Simulation summary

Crystal & Symmetry & Case & Theory & Calculated band gap [eV] \\
\hline
V$_{8}$Cr & I4/mmm & (101) face, 8.4 Å thick & HSE06 & 0.0 \\